## La5Sm3O12 (P3m1), (11-20) slab
DFT-r2SCAN results
surface energy per unit area: 1.3 J/m2